formula; space group; method; remark; result; measured
ordered In0.2Ga0.8P0.4Sb0.6; I-4m2; HLE16; doubtful: the gap is so narrow that the bands may be inverted; electron effective mass 0.03 m_e; -
HgAg2SiSeTe3; Cm; r2SCAN; -; formation energy -0.18 eV/atom; -
ordered SrS0.5Te0.5; P4/nmm; PBEsol; doubtful: two programs disagree under PBEsol; birefringence (extraordinary less ordinary index) -0.033; -
zinc-blende SiGe; F-43m; GLLB-SC; -; calculated band gap 0.95 eV; Si0.5Ge0.5 (alloy, amorphous): optical gap 1.43 eV (film, hydrogenated a-Si,Ge:H, about 50 at.% Ge, magnetron sputtered, Tauc plot)